| crystal | system | theory | remark | segregation energy relative to a substitutional site in bulk Rh (negative = favorable segregation) [eV] |
|---|---|---|---|---|
| fcc Rh Σ9 (114)[1-10] symmetrical tilt grain boundary with Cu impurity | Rh-site substitution in the boundary plane, coverage one solute per 1.23 nm² | r²SCAN | this method missed its lab check | -0.23 |
| interfacial Ti in the Rh(111)/Si<sub>3</sub>N<sub>4</sub>(0001) coincidence interface (beta polymorph of Si<sub>3</sub>N<sub>4</sub>) | on the most loosely packed Rh site, 1.56 nm²/solute, 25:3 matched surface cells, rotated 30°, Si<sub>3</sub>N<sub>4</sub> strained by 2%/2% | r²SCAN | not checked against measurements; an idealized interface, with no sites tried inside the Si3N4; the solute relaxes over 1 Å off that site | -0.08 |
| F at the coincidence interface of Rh(111) with N-terminated TiN(111) | substituting for Rh 1.0 Å from the interface plane, one solute atom per 1.00 nm², matched at 16:13 surface cells, rotated by 13.9°, TiN strained by -0.4% and -0.4% | r²SCAN | not checked against measurements; an idealized interface, with no sites tried inside the TiN; a lower, rearranged form isn't counted | -1.03 |